SiC (space group P63mc), S on C's site at the C core of the basal 30° Shockley partial, 4H polytype, Burgers vector 1/3⟨1-100⟩, line along ⟨11-20⟩, glide plane (0001), core structure: glide set, with its core atoms paired along the line, one defect per 12.3 Å of line by r2SCAN meta-GGA → nearest-neighbour distance of S in the bulk, charge state +2 2.18 angstrom, Löwdin atomic charge on S in the bulk (q = +2) 0.00 e
monoclinic hafnium(IV) oxide, H-H pair (H$_{\mathrm{i}}$–H$_{\mathrm{i}}$), charge +1, spin 1/2, about C1 symmetry, nucleus: Hf with 7 O at 2.10 to 2.23 Å and 1 H at 2.37 Å, with the most spin by DD-PBE0 on HSE06 geometries (remark: hardly checked against measurements for such a metal; this charge is never the stable one; the orbital term is left out, and may be large; the isotropic part lacks core polarization) → ¹⁷⁷Hf isotropic hyperfine parameter a$_{iso}$ -15.5 MHz, ¹⁷⁷Hf anisotropic hyperfine parameter b (A∥ = a + 2b) 7.43 MHz
methylated amorphous SiO$_2$ with 2.8 Si-CH$_3$/nm² and 1.4 OH/nm² (model of SiOCH), reaction O-[C5H13O2Si]* + MoO2Cl2 → O-MoO2Cl* + [C5H13O2Si]Cl at a full inhibitor layer of trimethoxy(propyl)silane (bound by Si(nPr)(OMe)3 + H* → SiC5H13O2* + CH4O; 0.7 per nm²), 1.45 nm² cell, gas at 10 Pa by transition-state theory on rev-vdW-DF2//r2SCAN+rVV10 (remark: not checked against measurements; one patch of a glass that a learned potential made; the slab may have a lower form; with estimated vibrations) → log10(k/s⁻¹) from the adsorbed state at 400 °C 2.8
BPSG with an atomic ratio B:P:Si = 3:2:14 (modeled as Si$_{28}$B$_6$P$_4$O$_{75}$), reaction P-O + NH3 → P-NH2 + H-O of one molecule with one P-O bond, lowest found in a search over such bonds by rev-vdW-DF2 on r2SCAN+rVV10 geometries (remark: the same calculation in r2SCAN+rVV10 missed its lab check on reaction energies; the glass is a bond-switching model) → product-state energy with the free molecule plus empty glass as the zero of energy (negative = more stable) -0.57 eV
the aqueous cleavage of the Si-Si bond of Si(SiH3)(SnH3)(OH)-SiH3 (a cluster model of SiGeSn) by HF2⁻, 3 further explicit waters, etchant at 1 mol/L, associative path by r2SCAN-D4/SMD//B3LYP-D4 (remark: this method missed its lab check; the change with temperature is unreliable; B3LYP-D4 and ωB97M-V disagree, so the saddle may be misplaced) → decadic logarithm of the Eyring–Polanyi rate per bond in s⁻¹ at 80 °C with etchant at 1 mol dm⁻³ -1.7
bare copper(111), reaction RuO4 → RuO3* + O* at a full inhibitor layer of trichloro(propyl)silane (bound by Si(nPr)Cl3 → SiC3H7Cl2* + Cl*; 2.0 per nm²), less one molecule per cell,, 1.48 nm² cell by optB88-vdW//r2SCAN+rVV10 (remark: not checked against measurements; the inhibitors move aside, over an unknown barrier) → reaction energy before product desorption, relative to the separated reactants -2.22 eV
gas-phase reaction of W(CO)$_5$ with HI giving the oxidative-addition product WHI(CO)$_5$ by ωB97X-D3(BJ) → net charge on the W atom in reactant 1 by Hirshfeld partitioning 0.13 e, d(I–H) of the reacting bond in the second reactant 1.61 angstrom, Mayer bond order of the second reactant's reacting iodine–hydrogen bond 0.99, Hirshfeld charge at the I center of the second reactant -0.06 e
titanium(III) nitride (space group Fm$\bar{3}$m), vacancy-assisted Si migration, on N's site, paired with a vacancy of N by PBEsol on r2SCAN geometries (remark: not checked against measurements) → solute–vacancy binding energy (positive = attractive) 0.15 eV
amorphous Al$_2$O$_3$ surface with an OH density of 7.2 nm⁻², reaction Mo(CO)6 → Mo(CO)5* + CO at a full inhibitor layer of butylamine (bound by BuNH2 + OH* → C4H10N* + H2O; 3.6 per nm²), 1.11 nm² cell by HSE06-D3(BJ)//r2SCAN+rVV10 (remark: not checked against measurements; an unconfirmed saddle; one patch of a glass that a learned potential made; the slab has a lower form) → ΔE$_{TS}$ (vs. separated reactants) 0.84 eV, activation barrier from the adsorbed state 1.33 eV
bare ruthenium(0001), reaction [C2H3O2]* + RuCpEt(CO)2 → [C2H3O2]Ru(C5H5)Et(CO)* + CO (RuCpEt(CO)2 = dicarbonyl(cyclopentadienyl)(ethyl)ruthenium) at a full inhibitor layer of acetic acid (bound by AcOH → C2H3O2* + ½ H2; 7.6 per nm²), less one molecule per cell,, 1.57 nm² cell, gas at 10 Pa by transition-state theory on rev-vdW-DF2//r2SCAN+rVV10 (remark: not checked against measurements; from a constrained structure, not a true saddle; with estimated vibrations) → log10(k/s⁻¹) from the adsorbed state at 250 °C -16.5
amorphous Si$_2$N$_2$O with 1.7 × 10¹⁴ NH$_2$/cm², 3.4 × 10¹⁴ OH/cm² and 3.4 × 10¹⁴ NH/cm², etch step (*NH)2(*O)Si(OH) + HF(g) + NH3(g) → (*NH)2(*O)SiF + H2O(g) + NH3(g) (HF replacing OH, with NH3 as the proton's relay), at the Si that starts bonded to O at 1.62, O at 1.66, N at 1.70 and N at 1.73 Å, whose 1.62 Å bond breaks, 1.18 nm² cell by r2SCAN+rVV10 (remark: one patch of a glass that a learned potential made; one site of one small amorphous model; the saddle covers only a later part of the step; the surface is metastable, as it has a lower form) → change in surface-normal dipole per cell at the TS vs. the pre-reaction surface (outward positive) 0.40 e Å, Hirshfeld charge of the reacting Si in the TS 0.51 e, Hirshfeld charge of the reacting O in the TS -0.19 e, Hirshfeld charge of the reacting F in the TS -0.22 e, Hirshfeld charge of the reacting N in the TS -0.19 e
electrode reaction [Ru(OH)$_2$(H$_2$O)$_4$]⁺ + H⁺ + e⁻ ⇄ [Ru(OH)(H$_2$O)$_5$]⁺ in aqueous media by ωB97M-V/SMD//B3LYP-D4 with 12 explicit outer waters (remark: the method's mean absolute error on like measurements is 0.19 V) → standard half-cell reduction potential versus SHE 0.01 V
the reaction Al(CH3CH(CH2)CH3)Br* → Al(CH3CH(CH2)CH3)* + Br* on Al/Sc-terminated Al3Sc(111) by rev-vdW-DF2 → d$_{TS}$(Al-Br), breaking bond 3.26 angstrom, ν$_{imag}$ of the transition state (magnitude, slab frozen) 34 cm^-1, ΔE$_{ZPE}$‡ for the forward reaction -0.01 eV
reaction [Fe(CH$_3$N$_5$)(OH)(H$_2$O)$_4$]²⁺ + CH$_2$N$_5$⁻ ⇌ [Fe(CH$_3$N$_5$)$_2$(OH)$_2$(H$_2$O)$_2$]⁺ + H$_2$O in aqueous solution, ligand, in any protonation state: 5-aminotetrazolate by r2SCAN-D4/SMD//B3LYP-D4 with 12 explicit outer waters (remark: the same calculation in ωB97M-V/SMD missed its lab check; the method's mean absolute error on like measurements is 1.9 log units) → log10 of the complex formation constant at 25 °C 3.2
amorphous In-Ga-Zn-O (In:Ga:Zn = 2:1:1), O atom (bonded to 2 In and 2 Zn; 3.80 Å from the defect) at an O vacancy holding two H (charge +2; as one H on metal and a hydroxyl; the missing O was bonded to 2 In and 2 Zn; nearest metals Zn at 1.9 Å, In at 2.2 Å, In at 2.2 Å, Zn at 2.6 Å and Zn at 3.5 Å) by r2SCAN meta-GGA (remark: not checked against measurements; a learned potential made the glass; without the cell's charged background, about 0.2 eV higher per unit of positive charge; with the core hole its sign may differ) → initial-state ΔBE(O 1s) vs. the O mean in the defect-free film 0.22 eV, change in the atom's initial-state O 1s binding energy on introducing the defect 0.11 eV
monoclinic ZrO2 (space group P21/c), interstitial H next to interstitial O, charge 0, spin 1/2, about C1 symmetry, nucleus: O with 1 H at 0.97 Å and 3 Zr at 2.28 to 2.40 Å, part of the defect, 2.04 Å from the atom with the most spin by PBEsol on HSE06 geometries (remark: this charge is never the stable one) → isotropic ¹⁷O hyperfine constant A$_{iso}$ -59.0 MHz, ¹⁷O dipolar hyperfine coupling T (A∥ = a$_{iso}$ + 2T) -44.3 MHz, ¹⁷O quadrupole coupling constant 4.36 MHz, local spin population from Voronoi analysis 0.258 electrons